Computed values

Compound, Symmetry, Case, Method, Density of states within about 0.2 eV of the Fermi level [states/eV per atom]
Ta2Rh3, "Fdd2, no. 43", "(010) face, t_film = 13.1 Å", HSE06, 0.568